Computed values

compound	symmetry	theory	result
hexagonal ZnK6Se4	No. 186	Meep, on r2SCAN with the gap of HSE06	wire-grid extinction ratio (ER) at λ = 193 nm 30.3 dB; 193 nm transmittance as a wire-grid polarizer 28 %
hexagonal Cu4Hf3Si2	No. 189	r²SCAN	density 10.44 g/cm^3; energy relative to the most stable decomposition products -27 meV/atom; cohesive energy per atom 5.42 eV/atom; density of states at the Fermi level 0.33 per eV per atom
rhombohedral Sc4Ba3O9	No. 166	HSE	calculated Eg 5.0 eV
trigonal ordered Rb0.25Na0.75Ag2	No. 156	r²SCAN	cell volume per atom 22 Å³/atom